Compound  Space group  Theory  Result
EuPtSbO6  P-31c  DFT-r2SCAN  shortest Sb–O distance 2.00 angstrom; shortest Pt–O distance 2.01 angstrom; shortest Eu–O distance 2.36 angstrom
C12H12Br2CdN4O6  Fdd2  r²SCAN+rVV10  elastic modulus c44 4.1 GPa; elastic modulus c55 5.4 GPa; elastic modulus c66 6.3 GPa
CaNi2P4  I4/mmm  DFT-r2SCAN  bulk resistivity times mean free path along the axis where the product is largest 35.0 ×10⁻¹⁶ Ω m²
C15H14BrNO  P-1  r²SCAN+rVV10  average partial charge on carbon by Bader partitioning 0.10 e; average partial charge on hydrogen by Bader partitioning 0.06 e; average partial charge on oxygen by Bader partitioning -1.13 e; average partial charge on nitrogen by Bader partitioning -1.13 e; average partial charge on bromine by Bader partitioning -0.10 e